{"compound": "otherwise H-terminated Si(110)", "system": "reaction NH3(g) → NH2* + H* (dissociative adsorption) at two bonded surface atoms (bare Si and bare Si), 1.25 nm² supercell", "method": "transition-state theory on r²SCAN+rVV10", "remark": "this method missed its lab check on barriers", "log rate (base 10, s⁻¹ per free site) with the gas at 1 Torr as the initial state, at 800 °C": 4.8, "log rate (base 10, s⁻¹ per free site) with the gas at 1 Torr as the initial state, at 1000 °C": 4.5, "base-10 logarithm of the rate constant (s⁻¹) at 400 °C, with the adsorbed state as the initial state": 6.5, "base-10 logarithm of the rate constant (s⁻¹) at 600 °C, with the adsorbed state as the initial state": 8.0, "base-10 logarithm of the rate constant (s⁻¹) at 800 °C, with the adsorbed state as the initial state": 9.0, "base-10 logarithm of the rate constant (s⁻¹) at 1000 °C, with the adsorbed state as the initial state": 9.6}
{"compound": "a-SiO2 with 4.1 Si-CH3 groups/nm²", "system": "etch step (*O)2Si(CH3)2 + H2O(g) → (*O)2Si(CH3)(OH) + CH4(g) (H2O replacing CH3), Si center, neighbors before reaction O (1.64 Å), O (1.65 Å), C (1.84 Å) and C (1.85 Å), scission of the 1.85 Å bond, 1.45 nm² cell", "method": "transition-state theory on HSE06-D3(BJ)//r²SCAN+rVV10 with a CCSD(T) cluster correction", "remark": "r2SCAN+rVV10 missed its lab check on barriers; may include the release of crowding strain; one patch of a glass that a learned potential made; one site of one small amorphous model", "log10 of the rate of passage through the TS in s⁻¹ per free site from the gas-phase reactant at 1 Torr and 25 °C": -33.5, "log10 of the rate of passage through the TS in s⁻¹ per free site from the gas-phase reactant at 1 Torr and 250 °C": -18.3, "log10 of the rate of passage through the TS in s⁻¹ per free site from the gas-phase reactant at 1 Torr and 600 °C": -10.0, "log10 of the forward rate constant (s⁻¹) at 25 °C, starting from the adsorbed reactant": -29.1, "log10 of the forward rate constant (s⁻¹) at 250 °C, starting from the adsorbed reactant": -12.0, "log10 of the forward rate constant (s⁻¹) at 600 °C, starting from the adsorbed reactant": -2.9}